First-principles data

| Formula | Symmetry | Case | Method | Result |
|---|---|---|---|---|
| Zn7S6Se | Imm2, #44 | -1.5% biaxial strain in the (001) plane, other dimensions held | r²SCAN | mean nearest-neighbor separation 2.315 angstrom; smallest first-neighbour distance of zinc 2.304 angstrom; maximum first-shell Zn–neighbour separation r_max 2.413 angstrom |
| stannite-type Cu2HgSiTe4 | - | -3.6% biaxial strain in the (001) plane, other dimensions held | PBEsol | mean nearest-neighbor separation 2.515 angstrom; smallest first-neighbour distance of mercury 2.749 angstrom; maximum first-shell Hg–neighbour separation r_max 2.749 angstrom |
| Zr3Ta3Sn4 | Amm2, #38 | on the lattice of Zr3Ta3Pb4 | PBE | mean nearest-neighbor separation 2.912 angstrom; mean first-shell distance at the Sn site 3.045 angstrom |
| SnPtTe4 | - | nanosheet | PBE | mean nearest-neighbor separation 2.755 angstrom; out-of-plane distance between the outermost atoms 3.308 angstrom; a-axis length 4.074 angstrom; cell length b 7.056 angstrom; mean bond length between the Te site and its 3 nearest neighbours 2.833 angstrom |
| high-temperature clinoenstatite (MgSiO3) | C2/c | +2% uniaxial strain along [001], other dimensions held | PBE | mean nearest-neighbor separation 1.722 angstrom; smallest first-neighbour distance of silicon 1.619 angstrom; maximum first-shell Si–neighbour separation r_max 1.698 angstrom |
| MnFePtNi | Pmmm | +3% uniaxial strain along [001], other dimensions held | PBEsol | mean nearest-neighbor separation 2.581 angstrom; smallest first-neighbour distance of platinum 2.581 angstrom; maximum first-shell Pt–neighbour separation r_max 2.635 angstrom |
| ZrW2TiSi4 | Pm, #6 | +4.5% shear strain between [010] and [001] | PBEsol | mean nearest-neighbor separation 2.500 angstrom; smallest first-neighbour distance of zirconium 2.561 angstrom; maximum first-shell Zr–neighbour separation r_max 2.741 angstrom |
| Fe2Ni | C2/m, #12 | +1% biaxial strain in the (001) plane, other dimensions held | PBEsol | mean nearest-neighbor separation 2.472 angstrom; smallest first-neighbour distance of iron 2.472 angstrom; maximum first-shell Fe–neighbour separation r_max 2.578 angstrom |
| mullite-type Bi2Al4O9 | - | +2% uniaxial strain along [010], other dimensions held | PBE | mean nearest-neighbor separation 1.876 angstrom; smallest first-neighbour distance of bismuth 2.176 angstrom; maximum first-shell Bi–neighbour separation r_max 2.453 angstrom |
| TlFeO3 | R-3c, #167 | - | PBE | mean nearest-neighbor separation 2.033 angstrom; a-axis length 5.444 angstrom; c-axis lattice parameter 13.27 angstrom; mean bond length between the Fe site and its 6 nearest neighbours 1.979 angstrom |
| GeSi5 | P3m1 | on the lattice of SnSi5 | PBEsol | mean nearest-neighbor separation 2.424 angstrom; mean bond length between the Ge site and its 4 nearest neighbours 2.454 angstrom |
| cubic GaSb | - | +4.5% biaxial strain in the (001) plane, other dimensions held | PBEsol | mean nearest-neighbor separation 2.726 angstrom; smallest first-neighbour distance of gallium 2.726 angstrom; maximum first-shell Ga–neighbour separation r_max 2.726 angstrom |
| ZnCu | P4mm, #99 | on the lattice of MgCu | PBEsol | mean nearest-neighbor separation 2.613 angstrom; mean first-shell distance at the Zn site 2.859 angstrom |
| ScIn3Al2N6 | P3m1, #156 | +4.5% uniaxial strain along [0001], other dimensions held | PBEsol | mean nearest-neighbor separation 2.038 angstrom; smallest first-neighbour distance of indium 2.133 angstrom; maximum first-shell In–neighbour separation r_max 2.256 angstrom |
| HfZrH4 | P4/mmm | - | r²SCAN | mean nearest-neighbor separation 2.045 angstrom |
| BaCaHf2O6 | P4/mmm, #123 | on the lattice of BaPbHf2O6 | PBE | mean nearest-neighbor separation 2.244 angstrom; mean bond length between the Ca site and its 12 nearest neighbours 2.912 angstrom |
| Co3PO7 | R3m, #160 | on the lattice of Fe3PO7 | PBE | mean nearest-neighbor separation 1.757 angstrom; mean bond length between the Co site and its 4 nearest neighbours 1.935 angstrom |
| VTiSi2 | Pmmm | on the lattice of ZrTiSi2 | LDA | mean nearest-neighbor separation 2.674 angstrom; mean bond length between the V site and its 12 nearest neighbours 2.805 angstrom |
| SrNb3C6 | R3m, #160 | on the lattice of SrNb3O6 | PBE | mean nearest-neighbor separation 1.731 angstrom; mean bond length between the C site and its 3 nearest neighbours 1.934 angstrom |
| La3Al | P6_3/mmc, #194 | on the lattice of Ce3Al | PBE | mean nearest-neighbor separation 3.145 angstrom; mean bond length between the La site and its 12 nearest neighbours 3.331 angstrom |
| BaSr2Ru3O9 | P4/mmm | +1.6% biaxial strain in the (100) plane, other dimensions held | PBEsol | mean nearest-neighbor separation 2.139 angstrom; smallest first-neighbour distance of ruthenium 1.965 angstrom; maximum first-shell Ru–neighbour separation r_max 2.034 angstrom |
| Ga2AlN3 | P3m1, #156 | +4.5% shear strain between [1-100] and [0001] | PBE | mean nearest-neighbor separation 1.926 angstrom; smallest first-neighbour distance of gallium 1.945 angstrom; maximum first-shell Ga–neighbour separation r_max 1.983 angstrom |
| KTaF6 | P4_2/mcm, #132 | on the lattice of KBiF6 | PBEsol | mean nearest-neighbor separation 2.013 angstrom; mean bond length between the Ta site and its 6 nearest neighbours 1.916 angstrom |
| Al6MoO12 | R-3, #148 | +3.38% shear strain between [11-20] and [1-100] | r²SCAN | mean nearest-neighbor separation 1.863 angstrom; smallest first-neighbour distance of oxygen 1.820 angstrom; maximum first-shell O–neighbour separation r_max 2.040 angstrom |
| Hg7S5Se2 | I-4m2, #119 | on the lattice of Cd7S5Se2 | PBEsol | mean nearest-neighbor separation 2.545 angstrom; mean bond length between the Hg site and its 4 nearest neighbours 2.558 angstrom |
| In3GaSe3S | - | nanosheet, +1.5% biaxial strain in its plane | r²SCAN | mean nearest-neighbor separation 2.559 angstrom; out-of-plane distance between the outermost atoms 5.282 angstrom; smallest first-neighbour distance of indium 2.590 angstrom; maximum first-shell In–neighbour separation r_max 2.779 angstrom |
| CoIrAl2 | Fm-3m, #225 | on the lattice of LiIrAl2 | PBE | mean nearest-neighbor separation 2.615 angstrom; mean bond length between the Co site and its 8 nearest neighbours 2.615 angstrom |
| L12 Ni3Fe | - | +2.4% biaxial strain in the (110) plane, other dimensions held | PBEsol | mean nearest-neighbor separation 2.465 angstrom; smallest first-neighbour distance of iron 2.465 angstrom; maximum first-shell Fe–neighbour separation r_max 2.525 angstrom |
| HfSiO4 | Imm2, #44 | on the lattice of GeSiO4 | r²SCAN | mean nearest-neighbor separation 1.671 angstrom; mean bond length between the Hf site and its 4 nearest neighbours 1.916 angstrom |
| SnSe2 | Fd-3m, #227 | on the lattice of SnS2 | PBEsol | mean nearest-neighbor separation 2.666 angstrom; mean bond length between the Se site and its 3 nearest neighbours 2.666 angstrom |
| AgAu3O8 | Amm2, #38 | on the lattice of AgCu3O8 | PBE+D3(BJ) | mean nearest-neighbor separation 1.994 angstrom; mean bond length between the Au site and its 4 nearest neighbours 1.991 angstrom |
| GeS | - | nanosheet, +1.5% uniaxial strain along a shortest lattice vector, other dimensions held | PBE | mean nearest-neighbor separation 2.419 angstrom; out-of-plane distance between the outermost atoms 2.556 angstrom; smallest first-neighbour distance of sulfur 2.419 angstrom; maximum first-shell S–neighbour separation r_max 2.477 angstrom |